Calculated properties

cubic scandia, migration of the Co interstitial, path: the lowest for long-range travel, charge +1 by r2SCAN (remark: a rival form or path lies close; the supercell may bias an open shell's anisotropy; not checked against measurements) → E_m(ΔV/V_0 = -1.5%, hydrostatic strain) 1.581 eV, E_m(ΔV/V_0 = +1.5%, hydrostatic strain) 1.439 eV, minimum hopping barrier among orientations at ε_biaxial = -2% in the (001) plane 1.519 eV, minimum hopping barrier among orientations at ε_biaxial = +2% in the (001) plane 1.296 eV, lowest migration barrier over all orientations with uniaxial stress along [110] giving -1% strain 1.453 eV, lowest migration barrier over all orientations with uniaxial stress along [110] giving +1% strain 1.453 eV